{"formula": "Ta4Nb2W3", "sg": "I4/mmm", "case": "(110) surface, slab: large", "xc": "RPBE", "adsorption energy of atomic hydrogen at the GGA-RPBE level [eV]": -0.88}
{"formula": "hexagonal PrEu (10-11)", "sg": "P-6m2, No. 187", "xc": "RPBE", "adsorption energy of atomic hydrogen at the GGA-RPBE level [eV]": -0.76}
{"formula": "hexagonal Mn3Ge (10-10)", "xc": "RPBE", "adsorption energy of atomic hydrogen at the GGA-RPBE level [eV]": -0.38, "adsorption energy of OH calculated with the RPBE functional [eV]": -0.22, "RPBE adsorption energy of H relative to that of OH [eV]": -0.16}
{"formula": "cubic RhSn2 (111)", "sg": "Fm-3m, No. 225", "xc": "RPBE", "adsorption energy of atomic hydrogen at the GGA-RPBE level [eV]": 0.07, "adsorption energy of CO calculated with the RPBE functional [eV]": -0.857, "RPBE adsorption energy of H relative to that of CO [eV]": 0.93}
{"formula": "CuAu-I ordered InGaAs2", "sg": "P-4m2", "case": "(112) surface", "xc": "RPBE", "remark": "relaxed again to a volume 9% larger than its try's", "adsorption energy of atomic hydrogen at the GGA-RPBE level [eV]": 0.65}
{"formula": "tetragonal Ni5InAl4 (001)", "sg": "P4/mmm, No. 123", "xc": "RPBE", "adsorption energy of atomic hydrogen at the GGA-RPBE level [eV]": 0.04}
{"formula": "tetragonal CaCu2Zn9", "sg": "I4_1/amd, No. 141", "xc": "RPBE", "remark": "relaxed again to a volume 9% larger than its try's", "adsorption energy of atomic hydrogen at the GGA-RPBE level [eV]": -0.027}
{"formula": "tetragonal Y2Pt4AlSi3 (112)", "sg": "P-4m2, No. 115", "xc": "RPBE", "adsorption energy of atomic hydrogen at the GGA-RPBE level [eV]": -0.31}
{"formula": "CoGa2", "sg": "Fddd", "case": "(011) surface, slab: large", "xc": "RPBE", "adsorption energy of atomic hydrogen at the GGA-RPBE level [eV]": -0.22, "adsorption energy of atomic sulfur at the GGA-RPBE level [eV]": -0.94, "RPBE adsorption energy difference E_ads(H) − E_ads(S) [eV]": 0.72}
{"formula": "Mg2AgAl", "sg": "Cmcm", "case": "(001) surface", "xc": "RPBE", "adsorption energy of atomic hydrogen at the GGA-RPBE level [eV]": -0.03}
{"formula": "Li5GeP3", "sg": "C2/c", "case": "(100) surface", "xc": "RPBE", "adsorption energy of atomic hydrogen at the GGA-RPBE level [eV]": -0.06, "adsorption energy of atomic sulfur at the GGA-RPBE level [eV]": -0.57, "RPBE adsorption energy difference E_ads(H) − E_ads(S) [eV]": 0.51}
{"formula": "ThZn12", "sg": "I4/mmm", "case": "(101) surface", "xc": "RPBE", "remark": "relaxed again to a volume 8% larger than its try's", "adsorption energy of atomic hydrogen at the GGA-RPBE level [eV]": 0.01}
{"formula": "monoclinic Sc2Mn3Ir (001)", "sg": "C2/m, No. 12", "case": "slab: large", "xc": "RPBE", "adsorption energy of atomic hydrogen at the GGA-RPBE level [eV]": -0.75, "adsorption energy of atomic nitrogen at the GGA-RPBE level [eV]": -1.36, "RPBE adsorption energy difference E_ads(H) − E_ads(N) [eV]": 0.61}
{"formula": "tetragonal ScZr4N5", "sg": "I4/m, No. 87", "xc": "RPBE", "adsorption energy of atomic hydrogen at the GGA-RPBE level [eV]": -0.01, "adsorption energy of OH calculated with the RPBE functional [eV]": -1.299, "RPBE adsorption energy of H relative to that of OH [eV]": 1.29}
{"formula": "orthorhombic Sc3RhSi3 (001)", "sg": "Pnma, No. 62", "xc": "RPBE", "adsorption energy of atomic hydrogen at the GGA-RPBE level [eV]": -0.50, "adsorption energy of CO calculated with the RPBE functional [eV]": -1.937, "RPBE adsorption energy of H relative to that of CO [eV]": 1.43}
{"formula": "orthorhombic YPdAg (130)", "sg": "Cmcm, No. 63", "xc": "RPBE", "adsorption energy of atomic hydrogen at the GGA-RPBE level [eV]": -0.27, "adsorption energy of atomic sulfur at the GGA-RPBE level [eV]": -2.035, "RPBE adsorption energy difference E_ads(H) − E_ads(S) [eV]": 1.76}
{"formula": "monoclinic Zr3AsTe3 (001)", "sg": "P2_1/m, No. 11", "xc": "RPBE", "adsorption energy of atomic hydrogen at the GGA-RPBE level [eV]": 0.47, "adsorption energy of OH calculated with the RPBE functional [eV]": -0.88, "RPBE adsorption energy of H relative to that of OH [eV]": 1.35}
{"formula": "CrB-type NbB (010)", "sg": "Cmcm, No. 63", "xc": "RPBE", "adsorption energy of atomic hydrogen at the GGA-RPBE level [eV]": -0.79}
{"formula": "trigonal Hf6CO (0001)", "sg": "P-31c, No. 163", "xc": "RPBE", "adsorption energy of atomic hydrogen at the GGA-RPBE level [eV]": -1.017}
{"formula": "tetragonal BaZn12 (110)", "sg": "I4/mmm, No. 139", "xc": "RPBE", "remark": "relaxed again to a volume 9% larger than its try's", "adsorption energy of atomic hydrogen at the GGA-RPBE level [eV]": 0.10, "adsorption energy of OH calculated with the RPBE functional [eV]": -0.40, "RPBE adsorption energy of H relative to that of OH [eV]": 0.50}
{"formula": "Ta4C3", "sg": "R3m", "xc": "RPBE", "adsorption energy of atomic hydrogen at the GGA-RPBE level [eV]": -0.94}
{"formula": "WAlB", "sg": "Cmcm", "case": "(010) surface", "xc": "RPBE", "adsorption energy of atomic hydrogen at the GGA-RPBE level [eV]": -0.75}
{"formula": "TmNb2Fe9", "sg": "R-3m", "case": "(0001) surface", "xc": "RPBE", "adsorption energy of atomic hydrogen at the GGA-RPBE level [eV]": -0.709}
{"formula": "trigonal Fe7GaAl4 (10-14)", "sg": "P-3m1, No. 164", "xc": "RPBE", "adsorption energy of atomic hydrogen at the GGA-RPBE level [eV]": -0.30, "adsorption energy of CH3 calculated with the RPBE functional [eV]": 0.89, "RPBE adsorption energy of H relative to that of CH3 [eV]": -1.19}
{"formula": "BaAg2GeS4", "sg": "I-42m", "case": "(001) surface", "xc": "RPBE", "remark": "relaxed again to a c axis 6% longer than its try's", "adsorption energy of atomic hydrogen at the GGA-RPBE level [eV]": 0.79}
{"formula": "monoclinic FeCo6Zn3 (100)", "sg": "P2_1/m, No. 11", "xc": "RPBE", "adsorption energy of atomic hydrogen at the GGA-RPBE level [eV]": -0.34, "adsorption energy of OH calculated with the RPBE functional [eV]": -0.31, "RPBE adsorption energy of H relative to that of OH [eV]": -0.04}
{"formula": "monoclinic HfZr5C5 (010)", "sg": "C2/m, No. 12", "xc": "RPBE", "adsorption energy of atomic hydrogen at the GGA-RPBE level [eV]": -0.97, "adsorption energy of OH calculated with the RPBE functional [eV]": -1.543, "RPBE adsorption energy of H relative to that of OH [eV]": 0.57}
{"formula": "orthorhombic Sr3Rh2Sn2 (100)", "sg": "Pbcm, No. 57", "xc": "RPBE", "adsorption energy of atomic hydrogen at the GGA-RPBE level [eV]": -0.61, "adsorption energy of atomic sulfur at the GGA-RPBE level [eV]": -2.26, "RPBE adsorption energy difference E_ads(H) − E_ads(S) [eV]": 1.65}
{"formula": "L12 FePd3 (111)", "xc": "RPBE", "adsorption energy of atomic hydrogen at the GGA-RPBE level [eV]": -0.31, "adsorption energy of atomic nitrogen at the GGA-RPBE level [eV]": 0.80, "RPBE adsorption energy difference E_ads(H) − E_ads(N) [eV]": -1.107}
{"formula": "Y3U2Ru4", "sg": "C2/m", "case": "(100) surface, slab: large", "xc": "RPBE", "adsorption energy of atomic hydrogen at the GGA-RPBE level [eV]": -0.82, "adsorption energy of CO calculated with the RPBE functional [eV]": -2.01, "RPBE adsorption energy of H relative to that of CO [eV]": 1.19}
{"formula": "hexagonal Mn5Ge3 (10-12)", "sg": "P6_3/mcm, No. 193", "xc": "RPBE", "adsorption energy of atomic hydrogen at the GGA-RPBE level [eV]": -0.60}
{"formula": "monoclinic WMoNiP3 (100)", "sg": "C2/m, No. 12", "xc": "RPBE", "adsorption energy of atomic hydrogen at the GGA-RPBE level [eV]": -0.39}